TlSeO2F (space group #11) was studied in SevenNet-0 (machine-learned potential), where its formation energy from the elements equals -1.17 eV atom⁻¹.
WMo3O8 (space group Immm) was studied in HSE, where its theoretical energy gap equals 0.00 eV.
Within HSE, HfPbSe3 (space group #221) is found to have a density of 7.539 g/cc, a ⟨d_NN⟩ of 2.792 Å, a unit-cell edge length a of 5.157 Å and a mean distance d_avg of the 2 nearest atoms from the Se site of 2.578 Å.
Within SevenNet-l3i5+D3(BJ) (machine-learned potential), BaLaO2Br (space group #107) (keeping the LaPbO2Br lattice) is found to have a second-order elastic constant C44 of 11.72 GPa, a Poisson's ratio (Voigt–Reuss–Hill average) of 0.320, a polycrystalline P-wave velocity of 3.532 km s⁻¹, a S-wave velocity of the polycrystalline material of 1.817 km s⁻¹ and a Θ_D (elastic) of 216.0 K.
Within SCAN, Fe6HfGe6 (space group #191) (-2.4% (10-10) biaxial strain) is found to have a magnetic moment of 0.96 μB per atom.
Within EV93, Ga4Se3S (space group #186) (under uniaxial strain of -1.2% in the [1-100] direction) is found to have a direction-averaged hole mass m_h (harmonic mean) of 0.423 m_0.
Within r²SCAN, vanadium digermanide (space group #139) is found to have a formation energy from the elements of -0.08 eV atom⁻¹.
Within vdW-DF-cx, Fe3LaSr2O9 (space group #164) is found to have a magnetic moment of 0.67 μB per atom.
Within r²SCAN, Mg2InSbO6 (space group R3) (-1% uniaxial strain along [0001]) is found to have an energy at which optical absorption first reaches 10 per micrometre of 4.173 eV, a power reflection coefficient at 589 nm of 10.30 %, a refractive index at 589 nm of 1.945, a k at 589 nm of 0.000, a refractive index at 193 nm of 2.088 and a k at 193 nm of 0.472.
ZnS (space group P3m1) (-2% biaxial strain in the (10-10) plane) was studied in r²SCAN, where its direction-averaged hole mass m_h (harmonic mean) equals 0.439 m_0, its energy relative to the unstrained structure equals 7.381 meV atom⁻¹ and its mean biaxial stress (tension positive) equals -2.959 GPa. When unstrained ZnS (phase not stated) is measured, the hole mass is 0.59 m_e.
In3Ga4AlSb8 (space group Pm) was studied in PET-OMAD-S (machine-learned potential) (remark: without LO-TO splitting), where its highest phonon wavenumber at q = 0 (without LO–TO splitting) equals 307 cm⁻¹.
Ga4N2AsSb (space group #115) was studied in MS-B86bl, where its volume per atom equals 18.0 Å³/atom.
Sn3ZrS7Te (space group #156) (under uniaxial strain of -0.8% in the [1-100] direction) was studied in r²SCAN+rVV10, where its ⟨ε_⊥⟩ equals 0.202 %.
Within LAK, Co3Ti3GeSi2 (space group #174) is found to have a density of electronic states g(E) within roughly 0.2 eV on either side of the Fermi level of 0.641 states/eV per atom.
Co2GeSi (space group Pmma) was studied in GGA-PBEsol, where its magnetic moment equals 0.22 μB per atom.
Cu4La2GeSb3 (space group #115) was studied in mBEEF, where its volume per atom equals 20.5 Å³/atom.
Within HSE, WLi8Se3O16 (space group #3) is found to have a theoretical energy gap of 4.37 eV.
Ni3Co3FeMn (space group #99) was studied in MEAM (force field), where its second-order elastic constant C44 equals 93.01 GPa, its Poisson's ratio (Voigt–Reuss–Hill average) equals 0.317, its polycrystalline P-wave velocity equals 5.871 km s⁻¹, its S-wave velocity of the polycrystalline material equals 3.040 km s⁻¹ and its Θ_D (elastic) equals 452.4 K.
C5H8Cl8V2O5 (space group P21/c) (on the lattice of C5H8Cl8Nb2O5) was studied in DD-r²SCANH, where its theoretical lowest direct band-gap energy E_dir equals 3.211 eV.
SnRaCl6 (space group #148) was studied in r²SCANh, where its theoretical lowest direct band-gap energy E_dir equals 4.081 eV.
Cr3La2Si (space group #194) (keeping the U2Cr3Si lattice) was studied in r²SCAN, where its density of electronic states g(E) within roughly 0.4 eV on either side of the Fermi level equals 1.075 states/eV per atom.
Pt2La3CaSi2 (space group #1) was studied in r²SCAN, where its density of electronic states g(E) within roughly 0.4 eV on either side of the Fermi level equals 0.694 states/eV per atom.
GaAu2Mn (space group #47) was studied in GGA-PBEsol, where its theoretical energy gap equals 0.00 eV.
Within HISS, KHBr2 (space group #166) is found to have a theoretical energy gap of 6.06 eV.
Al7P2AsSb4 (space group #160) was studied in r²SCAN, where its unit-cell edge length a equals 4.175 Å, its c-axis lattice parameter equals 71.86 Å, its density equals 3.732 g/cc and its ⟨d_NN⟩ equals 2.507 Å.
C8H8ClNO6 (space group P-1) was studied in rVV10, where its average electron effective mass equals 3.00 m_0.
WMoSe3Te (space group P-3m1) was studied in rev-vdW-DF2, where its theoretical energy gap equals 0.69 eV.
Within PET-OMAD-S (machine-learned potential), ilmenite-type magnesium metagermanate (space group #148) (under uniaxial strain of -1% in the [1-100] direction) is found to have an energy relative to the unstrained structure of 0.866 meV atom⁻¹ and a uniaxial stress (tension positive) of -2.834 GPa.
LuCoGaO4 (space group Cm) (at 6 GPa) was studied in Hartree-Fock, where its largest single-site spin moment (m_max) equals 2.784 μB.
Within GGA-PBEsol, Mg4CaBaP4 (space group #65) is found to have a formation energy from the elements of -0.83 eV atom⁻¹.
Mn2GeI6 (space group #162) was studied in rev-vdW-DF2, where its B_0 equals 18 GPa.
PdNiSr2 (space group #194) was studied in r²SCAN+rVV10, where its volume per atom equals 30.6 Å³/atom.